Crystal; Space group; Case; Method; Energy released on O2 uptake [eV per molecule]; First-step gravimetric O2 capacity [%]
Ca1 Co1 I4 Sb1 Sc2; R3m; species: O2; r2SCAN+rVV10; 11.86; 1.0